Zr3MoSe6 in R-3; DFT (r2SCAN); cell parameter a: 6.504 Å; c-axis length: 18.55 Å; ρ_calc: 6.184 g/cm³; average distance from each atom to its closest neighbor: 2.650 Å